Q: What does vdW-DF3-opt2 give for Ba6Ag5Ga in C2/m?
A: The electronic DOS in a window of about ±0.4 eV centered on the Fermi energy is 0.804 states/eV per atom.

Task: estimate the DFT (r2SCAN) result for a Zr-for-Nb substitution (Zr_{Nb}) in Hf2NbC3 in P-3m1 (1 in every 4 substituted).
Answer: length of lattice vector a 3.254 Å, unit cell dimension c 7.975 Å, average of the 6 shortest interatomic distances from the doping site 2.312 Å and per-atom volume change ΔV/V0 1.262 %

Task: estimate the hybrid DFT (HSE06) result for a 2D sheet of Tl2ReBr6 in C2/m (thickness of 2 layers) (remark: not the ground state).
Answer: calculated energy gap 2.23 eV

Q: What does hybrid DFT (HSE06) give for a neutral Nb vacancy (site 3 of 3) in Nb7Ru in I4/mmm (32-atom cell, Nb-rich) (remark: doubtful: it includes the strain energy of another functional's geometry)?
A: The energy of formation is 3.78 eV.

Task: estimate the optB88-vdW result for an Ag-for-Mg substitution (Ag_{Mg}) in BaCa2Mg2Sn2 in R-3m (1 in every 8 substituted) (remark: doubtful: it includes the strain energy of another functional's geometry).
Answer: energy of substitution -0.40 eV

Q: What does DFT (r2SCAN) give for the Hf3Ti2In(010) surface in Cmmm (film thickness 19.8 Å)?
A: The electronic DOS in a window of about ±0.2 eV centered on the Fermi energy is 1.402 states/eV per atom.

Q: What does DFT (LDA) give for FeAs4 in C2/m (remark: doubtful: it includes the strain energy of another functional's geometry)?
A: The formation energy per atom is -0.18 eV/atom.

Task: estimate the hybrid DFT (HSE06) result for a neutral Ag-on-Ca antisite defect (Ag_{Ca}) in CaYAgIn in F-43m (32-atom supercell).
Answer: electronic DOS in a window of about ±0.4 eV centered on the Fermi energy 0.413 states/eV per atom

Task: estimate the DFT (r2SCAN) result for the MnRh5Cu2(100) surface in I4/mmm (film thickness 9.4 Å) (remark: doubtful).
Answer: electronic DOS in a window of about ±0.2 eV centered on the Fermi energy 1.248 states/eV per atom, electron spin polarization in an energy window around EF 35.99 % and highest spin moment of any atom 4.228 μB

Task: estimate the HSE06+D3(BJ) result for a neutral S-on-Se antisite (site 1 of 3) in In4Se3S in Imm2 (32-atom cell).
Answer: calculated max. energy gap near EF 1.286 eV and calculated ε(lowest unoccupied) − ε(highest occupied) 1.286 eV

Task: estimate the DFT (r2SCAN) result for Cd3HgSeS3 in Amm2.
Answer: average nearest-neighbor distance around Se (CN = 4) 2.644 Å

Q: What does DFT-PBEsol give for As substituting for Co in Co2AlSi2 in P-3m1 (1 in 12)?
A: The energy of substitution is 3.87 eV.